DFT results

r2SCAN run on tetragonal Pt2ScZn (I4/mmm) finished: energy width ΔE of the hyperbolic window = 0.30 eV, mean imaginary dielectric constant ε₂ due to interband transitions at wavelengths of 800 to 2500 nm = 22
r2SCAN run on triclinic AgAl5 (P-1) finished: formation energy = 0.02 eV/atom